First-principles data

Compound	Space group	Case	Functional	Remark	Result
CsAgTe₃	C2/c, No. 15	-	HSE	-	calculated E_gap 0.84 eV
CdGa₂SnN₄	I4̄2m, No. 121	(103) facet	r²SCAN	-	surface energy σ 1.78 J/m2
Ti₂Ge	P6̄2m, No. 189	-	GGA-PBEsol	-	calculated density 5.87 g cm⁻³; ΔE vs. competing phases 5 meV per atom; D(EF) 0.56 per eV per atom
BaZnGeSe4	Ama2	(320) surface	r2SCAN+rVV10	may be polar	surface energy σ 0.53 J/m2
Be₂PbSiP₄	I4̄, No. 82	(101) facet	r²SCAN	may be polar	surface energy σ 0.93 J/m2
Mg₂VO₄Cl	Pbcm, No. 57	-	r²SCAN	-	average volume per atom 14.8 Å³ per atom
tungsten nitride trichloride	P1̄, No. 2	-	HSE	-	calculated E_gap 2.87 eV
Zr₅Bi	C2/m, No. 12	-	r²SCAN	-	calculated density 7.87 g cm⁻³; cohesive energy of the solid 5.24 eV per atom; D(EF) 1.244 per eV per atom
ordered Ge₀.₅Si₀.₅S₂	I4̄, No. 82	(001) facet	r2SCAN+rVV10	-	surface energy σ 0.74 J/m2
β-copper(I) thiocyanate	P6₃mc, No. 186	Sn on the S site (SnS)	the study of a defect (r2SCAN, against HSE06's band edges)	-	defect formation energy E_f (EF at midgap, most favorable chemical potentials) 3.45 eV
Fe₃Ni₈	Cmmm, No. 65	-	r²SCAN	-	bulk modulus 207 GPa
Cs3As2Br9	P-3m1	neutral Br vacancy	r2SCANh	-	vacancy-induced Δμ_tot 1 Bohr magnetons
BaSrMgWO₆	F4̄3m, No. 216	-	HSE	-	magnetic moment 0.00 Bohr magnetons per atom
Sc₂Co₃Si	P6₃/mmc, No. 194	-	r²SCAN	-	largest site-resolved magnetic moment 1.44 Bohr magnetons; μ0M 0.00 T; abs((N_↑ − N_↓)/(N_↑ + N_↓)) at EF 0.00 %; min(E_non-FM) − EFM -6 meV per magnetic atom
PaTiTc2	Fm-3m	(311) surface	r²SCAN	-	workfunction 3.23 eV
STGS	P321, No. 150	-	r²SCAN	-	magnetic moment 0.00 Bohr magnetons per atom
ScTaC	Pmmn, No. 59	-	r2SCAN+rVV10	-	heat of formation -0.65 eV per atom
Sr₄GeN₄	C2/c, No. 15	-	r²SCAN	-	calculated density 4.86 g cm⁻³; ΔE vs. competing phases 24 meV per atom; cohesive energy of the solid 4.11 eV per atom
keatite silica	-	interstitial B atom (Bᵢ)	r²SCAN	with the framework broken	Eb of one added B atom -3.68 eV
sinoite (disilicon dinitride oxide)	-	interstitial Fe atom (Feᵢ)	r2SCAN, against HSE06's band edges	-	donor transition level below the conduction band minimum 2.05 eV; acceptor level above the VBM 4.56 eV; distance of the deepest charge transition level from the closer band edge 2.34 eV
magnesium tin nitride	R3̄m, No. 166	-	r2SCAN+rVV10	-	heat of formation -0.52 eV per atom
NiFeV4O12	C2	-	r²SCAN	-	magnetic moment 0.33 Bohr magnetons per atom
BiGa2S4	P4/nnc	-	r²SCAN	-	crystal elongation from the Wulff construction 1.9; flatness of the equilibrium crystal shape 1; proportion of the equilibrium particle surface occupied by the dominant facet type 42 %; ⟨γ⟩_Wulff 0.33 J/m2; formation energy ΔEf for a 5 nm crystallite -0.645 eV per atom; particle sphericity from the Wulff construction 0.86
Cr₅Si	P3̄m1, No. 164	-	r²SCAN	-	bulk modulus 118 GPa